DFT results

At the HSE06 level, monoclinic Rb12Zn17SnS24 (#5) shows a calculated band gap Eg of 2.7 eV. At the DD-RSH-CAM with spin-orbit coupling level, monoclinic LuSnF7 (#14) shows a calculated band gap Eg of 11.8 eV. According to HSE06, rhombohedral Sr7Ga2Te8 (#166) has a calculated band gap Eg of 0.0 eV. At the r2SCAN level, TaZnCN (P3m1) shows a calculated band gap Eg of 0.1 eV.